First-principles data

Crystal, Symmetry, experiment, Theory, Remark, Result
InBr, "Cmcm, #63", -, r²SCAN+rVV10, -, magnetic moment per atom 0.00 μ_B/atom
SnPtLu, "F-43m, #216", -, r²SCAN+rVV10, -, atomic volume 22.9 A^3/atom
Cr5Ge3, "I4/mcm, #140", -, r2SCAN meta-GGA, -, calculated density 6.74 g/cm^3; energy above the convex hull of competing phases -12 meV/atom; cohesive energy 3.65 eV per atom; DOS(EF) 0.62 per eV per atom
ZrPbCsF7, "Cmc21, #36", -, r2SCAN meta-GGA, -, magnetic moment per atom 0.00 μ_B/atom
Th3Ce (111), "Pm-3m, #221", -, DFT (PBE), -, surface formation energy 1.05 J m⁻²
Ga2CoLaGe, "I4mm, #107", -, r2SCAN meta-GGA, -, formation energy per atom -0.54 eV per atom
YNa3Cl6, "Fddd, #70", -, r²SCAN+rVV10, -, calculated density 2.44 g/cm^3; energy above the convex hull of competing phases 21 meV/atom; cohesive energy 3.91 eV per atom
FeNa3O4, "Fmm2, #42", -, r²SCAN+U, -, computed smallest valence-to-conduction band separation at the same k-point 1.04 eV
Si:Ga ([Ga] = 10^20.55 cm⁻³) grown at 1200 °C, -, -, VASP (PBEsol), "in holes, at the solubility limit", log10 of the doping limit in cm⁻³ 20.35
3R-WS2, -, "WS2 (P63/mmc): formation enthalpy = -259.41 kJ/mol, or -0.89619 eV/atom (298 K)", r²SCAN+D4, -, formation energy per atom -0.92 eV per atom
PbPa3B (100), "Pm-3m, #221", -, r²SCAN+rVV10, -, surface formation energy 1.43 J m⁻²
Cd2HgF6, "Immm, #71", -, HSE06 hybrid DFT, -, computed smallest valence-to-conduction band separation at the same k-point 4.05 eV
wurtzite CuI, "P63mc, #186", CuI (F-43m): band gap = 3.0 eV, HSE06 hybrid DFT, -, computed Eg 2.71 eV
BO2-terminated Pt/BaZrO3 interface at −2% strain with an interlayer of Ir and with Ti in the interfacial region of the oxide, -, -, our DFT code (LDA), -, dead-layer equivalent oxide thickness 0.454 Å of SiO₂; ideal work of separation 3.89 J m⁻²
C-face 3C-SiC(111) with mixed H/N/SH termination (1/3 ML each), -, -, VASP (PBE), -, grafting energy (ΔE_graft) -0.178 eV per site; surface ionization potential 5.46 eV; E_vac − E_CBM 4.11 eV
Na2HgO2, I4/mmm, -, HSE06 hybrid DFT, -, computed smallest valence-to-conduction band separation at the same k-point 2.99 eV
Na4TeI2 (0001), "R-3m, #166", -, r²SCAN+rVV10, -, ionization potential 6.05 eV
BiLiO2, "Ibam, #72", -, HSE06 hybrid DFT, -, computed Eg 3.20 eV
SnPbTe2 (0001), "R-3m, #166", -, r²SCAN+rVV10, -, surface formation energy 0.40 J m⁻²
TaScN2, "P63/mmc, #194", -, HSE06 hybrid DFT, -, computed smallest valence-to-conduction band separation at the same k-point 0.33 eV
ThPa3As, I4/mmm, -, r2SCAN meta-GGA, -, formation energy per atom -0.46 eV per atom
ordered IrGa0.25Al0.75, "I4/mmm, #139", -, r2SCAN meta-GGA, -, magnetic moment per atom 0.00 μ_B/atom
double perovskite MgPb2TeO6, "Fm-3m, #225", -, r²SCAN+rVV10, -, calculated density 8.74 g/cm^3; energy above the convex hull of competing phases -11 meV/atom; cohesive energy 4.45 eV per atom
Ag3TeI, "R3, #146", -, r²SCAN+rVV10, -, formation energy per atom -0.13 eV per atom